Computed values

detailed balance with unit sticking on RPBE//rev-vdW-DF2 predicts that N2 adsorbed on the Co/Si-terminated CoSi(100) surface (remark: the same calculation in rev-vdW-DF2 missed its lab check on binding energies) has a log10 of the desorption rate constant in s⁻¹ (200 °C) of 9.7, a log10 of the desorption rate constant in s⁻¹ (300 °C) of 10.7 and a log10 of the desorption rate constant in s⁻¹ (400 °C) of 11.3.

hybrid DFT (HSE06) gives a •N≡Al2Ga center near the Si3N4 interface with polar Al0.25Ga0.75N surfaces (1.0 Å into the Al0.25Ga0.75N from interface 2, the N face, (000-1), of Al0.25Ga0.75N against Si3N4) (remark: one site in one model; shallow levels aren't counted) a stable charge with the Fermi level at the VBM of Al0.25Ga0.75N of 0.00 e and a stable charge with the Fermi level at the CBM of Al0.25Ga0.75N of -1 e.

PBE0-D3(BJ)/SMD//B3LYP-D4 gives aqueous-phase silicon–nitrogen bond hydrolysis assisted by H3PO4 in silicon nitride modeled as the Si(NH2)2F-NH2 cluster (3 further explicit waters, etchant at 1 mol/L, associative path) (remark: this method missed its lab check) a Gibbs energy of the third transition state relative to the separated reactants (2 H transfers, 25 °C) of -47.5 kJ/mol, a Gibbs energy of the fourth intermediate relative to the separated reactants (adduct, 25 °C) of -52.1 kJ/mol, a Gibbs energy of the fourth transition state relative to the separated reactants (Si-O forms and H transfer, 25 °C) of -23.7 kJ/mol, a Gibbs energy of the fifth intermediate relative to the separated reactants (adduct, 25 °C) of -105.3 kJ/mol, a Gibbs energy of the fifth transition state relative to the separated reactants (Si-N breaks, 25 °C) of -61.4 kJ/mol and a Gibbs energy of the product complex relative to the separated reactants (25 °C) of -110.0 kJ/mol.

RPBE//rev-vdW-DF2 predicts that the reaction Ru(Me-amd)2(CO)2* → Ru(Me-amd)2(CO)* + CO* on Ru/Si-terminated CsCl-type RuSi(110) (Me-amd: N,N'-dimethylacetamidinate) (remark: no saddle, as the path falls straight to the products; the reactant is unbound in this method, so this means little) has an energy of the proposed path's top above the adsorbed reactant of 1.27 eV.

r2SCAN on HSE06 geometries predicts that an O vacancy in sinoite (Si2N2O) (charge -1, spin 1/2, about C1 symmetry, nucleus: N with 3 Si at 1.71 to 1.84 Å, 1.84 Å from the atom with the most spin) has a quadrupole coupling eQVzz/h of ¹⁴N of -2.19 MHz and a net spin on the atom (in its Voronoi cell) of 0.041 electrons.

r2SCAN + defect scattering theory predicts that substitutional Co on the Al site in Al3Zr [I4/mmm, tetragonal] (the 4c Al site, D023 structure) (remark: not checked against measurements; the functionals differ widely) has a residual resistivity in the dilute limit (averaged over directions) of 12.6 μΩ cm per at.%, a residual resistivity in the dilute limit (along a) of 8.60 μΩ cm per at.% and a residual resistivity in the dilute limit (along c) of 20.7 μΩ cm per at.%.

optB88-vdW//rev-vdW-DF2 predicts that TiBr2* dissociation to TiBr* + Br* over Si-terminated TiSi(210) (lattice constants b < c < a) (remark: the same calculation in rev-vdW-DF2 missed its lab check; the saddle has no imaginary mode on a rigid slab; the top lies below the separated reactants or products) has an activation barrier from the adsorbed reactant of 0.96 eV.

RPBE on rescaled PBEsol geometries predicts that the step running along the [010] direction on the (100) facet of Cu [Fm-3m, cubic] (unreconstructed, one layer high) (remark: not checked against measurements; not resolved from the numerical error) has a step-step repulsion coefficient A (in an energy per length of A/w² for terraces of width w) of 169 meV Å.

r2SCAN+rVV10 gives ZrCp(NMe2)3 adsorbed on TiN(111), with a full layer of NH in the places of the next N (coverage 0.68 per nm², intact) (remark: an idealized termination) a net Bader charge on the adsorbate of 0.00 e and a work function change on adsorption of 0.02 eV.

HSE06 on r2SCAN+rVV10 geometries gives NaCl-type Al0.75Sc0.25N with Gd substituting 4.17% of the cations (stress-free, one quasi-random Al34Sc12Gd2N48 cell) (remark: this method missed its lab check; 4f levels left out) a theoretical band gap (counting any defect levels) of 2.47 eV.

r2SCAN (VASP) gives Y on Al's site at the coherent twin boundary on (111) in Al [Fm-3m] (relative to its site in the bulk) (remark: not checked against measurements; the reference site may not be converged) a site energy (0.0 Å from the fault's middle, in hexagonal stacking) of -0.069 eV, a site energy (2.3 Å from the fault's middle, in cubic stacking) of -0.140 eV, a site energy (4.6 Å from the fault's middle, in cubic stacking) of 0.069 eV and a site energy (6.9 Å from the fault's middle, in cubic stacking) of 0.051 eV.

ωB97M-V//ωB97X-D3(BJ) gives the gas-phase dissociative electron attachment e⁻ + GeCl3(SMe) → GeCl2(SMe)⁻ + Cl (remark: not checked against measurements) a thermochemical threshold energy at 0 K of 0.40 eV.

DFT (r2SCAN) gives a complex of S on a lattice site and the vacancy in diamond cubic Si (net spin 0 μB at charge 0 and 1 μB at charge -1) (remark: the spin is unsure; the carrier changes its orbital on the way; one charge would lose its carrier to a band; such barriers missed their lab check, and real ones can be far lower) a classical capture barrier from the configuration-coordinate curves (electron capture at charge 0) of 0.06 eV and a Marcus capture barrier (electron capture at charge 0) of 0.05 eV.

r2SCAN+rVV10 + transition-state theory with a kT/h prefactor gives an interfacial Si dangling bond with two Si and one Ge neighbours at HfO2/SiO2 on Si0.75Ge0.25(001) coherently strained to Si (0.4 Å into the Si0.75Ge0.25 from interface 1, the upper (001) face of Si0.75Ge0.25 against SiO2, total charge 0, reaction: among the atoms of Si• + HF, a step that breaks Ge-Si, Hf-F and O-H and forms Si-F and Si-H) (remark: one path at one site in one model; a more direct path may be much lower; not checked against measurements) a log10 of the zero-point-corrected forward rate per second (at 125 °C) of -21.1, a log10 of the zero-point-corrected forward rate per second (at 400 °C) of -7.0, a log10 of the zero-point-corrected reverse rate per second (at 125 °C) of -12.1 and a log10 of the zero-point-corrected reverse rate per second (at 400 °C) of -1.7.

scalar-relativistic MP2 predicts that an isolated pair of neutral Rb and Te atoms (lowest electronic state found, head-on collision, by centre-of-mass energy) (remark: not checked against measurements) has a distance of closest approach (at 1000 eV) of 0.696 Å and a distance of closest approach (at 3000 eV) of 0.4878 Å.

RPBE ΔSCF on r2SCAN+rVV10 geometries predicts that a surface Mo atom (bonded to H and 10 Mo, and to Si of the adsorbate; level with the adsorbate-free surface's top heavy atom; one of 2 alike) beside reacted SiH2 (split into SiH (on Mo) and H (on Mo)) on clean Mo(110) surface (coverage 0.89 per nm²) (remark: its lab check passed, but had no case like this; other products may be lower) has a core-level Mo 3d5/2 binding energy (from the Fermi level, calibrated to one measured line) of 227.71 eV and a core-level Mo 3d5/2 binding-energy shift (relative to the substrate's own line) of -0.18 eV.